{"formula": "CrCoNi2S4", "sg": "P-42m", "xc": "OFR2", "remark": "doubtful: it includes the strain energy of another functional's geometry", "enthalpy of mixing ΔH_mix from the P-43m end members CrNi3S4 and CrCo3S4 [meV per atom]": -12.06}
{"formula": "Mg4Se3S", "sg": "Pm-3m", "xc": "MACE-MPA-0+D3(BJ) (machine-learned potential)", "cell volume per atom [Å3/atom]": 19.2}
{"formula": "NaZnAsO4", "sg": "I-4", "case": "point defect Sb_Zn, 1/5 substitution", "xc": "HSE", "remark": "doubtful", "theoretical largest gap near EF [eV]": 1.829}
{"formula": "PdNi2S4", "sg": "I41/amd", "case": "point defect Zn_Ni, 1/8 substitution", "xc": "WC", "density of states within about 0.4 eV of the Fermi energy [states/eV per atom]": 0.545}